Simulation summary

Q: What does r²SCAN give for a Zn atom (bonded to 4 O; 3.17 Å from the defect) (the higher in shift of 2 such) at an O vacancy holding two H (charge +2; as one H on metal and a hydroxyl; the missing O was bonded to 3 In and 1 Zn; nearest metals Zn at 1.9 Å, In at 2.2 Å, In at 2.2 Å, In at 2.7 Å and Zn at 3.3 Å) in In-Zn-O in the amorphous phase (In:Zn at. ratio 1:1) (remark: not checked against measurements; a learned potential made the glass; the structure isn't a minimum in HSE06; without the cell's charged background, about 0.2 eV higher per unit of positive charge; with the core hole its sign may differ)?
A: The Zn 1s binding energy shift in the initial-state approximation, relative to the Zn mean in the pristine film is -0.04 eV and the initial-state zinc 1s core-electron binding energy minus that of the same atom without the defect is 0.10 eV.